Calculated properties

When PtPd3Te2Se6 (P1, #1) is calculated with OFR2 (remark: doubtful: it includes the strain energy of another functional's geometry), the energy of mixing from PtPd3Te8 and PtPd3Se8 in the C2/m structure is 3.097 meV/atom.